Calculated properties

r²SCAN+rVV10 gives Pt<sub>3</sub>S<sub>2</sub>Se<sub>2</sub>Te<sub>2</sub> (Cm) a DOS within ~0.4 eV of E<sub>F</sub> of 0.250 states/eV per atom.
r²SCAN+SOC predicts that In substituting for Mg in Mg4CuGa (I422) (1 in 16) has a DOS within ~0.4 eV of E<sub>F</sub> of 0.351 states/eV per atom.
HISS gives neutral interstitial carbon in Zr<sub>4</sub>C<sub>3</sub>Si (P6<sub>3</sub>/mmc) (supercell size: 64 atoms) a DOS within ~0.4 eV of E<sub>F</sub> of 0.180 states/eV per atom.
GGA-PBEsol predicts that intermetallic AgAuCuGa<sub>2</sub> (Fmm2) (remark: doubtful: it relaxed to a cell whose proportions differ from the given one's by over 8%) has a DOS within ~0.4 eV of E<sub>F</sub> of 0.293 states/eV per atom and an alloy formation enthalpy from the I4mm parent compounds Ag<sub>2</sub>CuGa<sub>2</sub> and Au<sub>2</sub>CuGa<sub>2</sub> of -13.28 meV per atom.
r2SCAN meta-GGA predicts that Pt2ZnGa2 (P-3m1) has a DOS within ~0.4 eV of E<sub>F</sub> of 0.282 states/eV per atom.
TM predicts that a substitutional Bi impurity at the Te site (Bi_Te) (site 3 of 4) in HfSnTe4 (P3m1, no. 156) (1 out of 16) has a DOS within ~0.4 eV of E<sub>F</sub> of 0.407 states/eV per atom.
GGA-PBEsol gives substitutional manganese on the scandium site (site 1 of 3) in intermetallic Sc<sub>5</sub>IrZn<sub>4</sub> (P4/mmm) (1 of 20 replaced) a DOS within ~0.4 eV of E<sub>F</sub> of 0.725 states/eV per atom, a degree of spin polarisation around E<sub>F</sub> of -3.37 % and a highest spin moment of any atom of 3.559 Bohr magnetons.
GAM gives a free-standing 2D crystal of VTaCSe<sub>2</sub> a DOS within ~0.4 eV of E<sub>F</sub> of 0.297 states/eV per atom.
GGA-PBEsol predicts that intermetallic Nb<sub>4</sub>AgAu<sub>11</sub> (Cm) (long dopant–dopant distance) has a DOS within ~0.4 eV of E<sub>F</sub> of 0.543 states/eV per atom and a binding energy E<sub>b</sub> of the defect pair (negative for attraction) of -0.396 eV.
GGA-PBEsol predicts that intermetallic Co<sub>2</sub>NiCuAl<sub>4</sub> (Amm2) has a DOS within ~0.4 eV of E<sub>F</sub> of 0.499 states/eV per atom.
r2SCAN meta-GGA gives a neutral tantalum vacancy in intermetallic TaW<sub>2</sub>Mo (Immm) (supercell size: 36 atoms) a DOS within ~0.4 eV of E<sub>F</sub> of 0.516 states/eV per atom.
r2SCAN meta-GGA predicts that intermetallic Ba<sub>6</sub>PdAg<sub>5</sub> (Cmmm) has a DOS within ~0.4 eV of E<sub>F</sub> of 0.766 states/eV per atom.
HISS gives neutral antisite titanium on the palladium sublattice in intermetallic TiRh<sub>2</sub>Pd (P4/mmm) (supercell size: 32 atoms) a DOS within ~0.4 eV of E<sub>F</sub> of 0.533 states/eV per atom.
DFT-LDA gives Mg3IrCu2 (P-3m1) a DOS within ~0.4 eV of E<sub>F</sub> of 0.339 states/eV per atom.
HISS gives calcium on a lattice site in bcc gold (1 of 32 replaced) a DOS within ~0.4 eV of E<sub>F</sub> of 0.222 states/eV per atom.
r2SCAN meta-GGA gives a neutral sulfur vacancy (site 2 of 5) in TiSn<sub>3</sub>S<sub>5</sub>Se<sub>3</sub> (P1) (supercell size: 24 atoms) a DOS within ~0.4 eV of E<sub>F</sub> of 0.133 states/eV per atom.
WC gives substitutional hafnium on the calcium site (next to 6 Ba and 6 Ca) in intermetallic Ba<sub>2</sub>Ca<sub>7</sub> (P-31m) (dopant: Hf, 14.3%) a DOS within ~0.4 eV of E<sub>F</sub> of 1.421 states/eV per atom.
r²SCAN+rVV10 predicts that substitutional phosphorus on the arsenic site in Ba<sub>2</sub>Pt<sub>6</sub>GeAs (R-3m) (1 of 4 replaced) has a DOS within ~0.4 eV of E<sub>F</sub> of 0.364 states/eV per atom.
HSE06 hybrid DFT predicts that Ga substituting for Al (site 2 of 3) in La2Ag3CuAl4 (P-4m2) (12.5% Ga) has a DOS within ~0.4 eV of E<sub>F</sub> of 0.481 states/eV per atom.
r2SCAN meta-GGA predicts that intermetallic MgSc<sub>7</sub>Rh<sub>2</sub>Ag<sub>6</sub> (I4mm) has a DOS within ~0.4 eV of E<sub>F</sub> of 0.718 states/eV per atom and an alloy formation enthalpy from the P4/mmm parent compounds Sc<sub>4</sub>RhAg<sub>3</sub> and Mg<sub>4</sub>RhAg<sub>3</sub> of 5.166 meV per atom.
r²SCAN+D3(BJ)-ATM predicts that Pt substituting for Pd (next to 6 Cu and 6 Pd) in Pd6Ag2Cu3 (R-3m) (5.56% Pt) has a DOS within ~0.4 eV of E<sub>F</sub> of 0.684 states/eV per atom.
r2SCAN meta-GGA gives a neutral indium vacancy (5-fold site) in intermetallic Ba<sub>4</sub>SrIn<sub>6</sub> (P-6m2) (supercell size: 33 atoms) a DOS within ~0.4 eV of E<sub>F</sub> of 0.582 states/eV per atom.
HSE06 hybrid DFT gives Ti2Ir2Au (P4/mbm) a DOS within ~0.4 eV of E<sub>F</sub> of 0.430 states/eV per atom.
HSE06 hybrid DFT predicts that a neutral cobalt vacancy in intermetallic CoCuAl<sub>3</sub> (R3m) (supercell size: 35 atoms) has a DOS within ~0.4 eV of E<sub>F</sub> of 0.312 states/eV per atom, a degree of spin polarisation around E<sub>F</sub> of -14.11 %, a net spin magnetisation per cell of 11.04 Bohr magnetons and a highest spin moment of any atom of 1.840 Bohr magnetons.